Computed values

Calculations on trigonal VTi₂ScMg₂N₆ in P3m1 with GGA-PBEsol yield a density ρ of 4.67 g/cm^3, a formation energy with respect to competing phases of 32 meV atom⁻¹ and a DOS at EF of 0.25 per eV per atom.

Calculations on Sr2CoTeSe5 in P21 with r²SCAN yield a density ρ of 4.95 g/cm^3, a formation energy with respect to competing phases of 66 meV atom⁻¹, an atomization energy per atom of 3.69 eV per atom and a DOS at EF of 0.16 per eV per atom.

Calculations on trigonal TiInO in P321 with r²SCAN yield a density ρ of 6.11 g/cm^3, a formation energy with respect to competing phases of 163 meV atom⁻¹, an atomization energy per atom of 5.01 eV per atom and a DOS at EF of 0.48 per eV per atom.

Calculations on orthorhombic AlInSrO₄ in P2₁2₁2₁ with r2SCAN+rVV10 yield a density ρ of 5.34 g/cm^3, a formation energy with respect to competing phases of 70 meV atom⁻¹ and an atomization energy per atom of 5.59 eV per atom.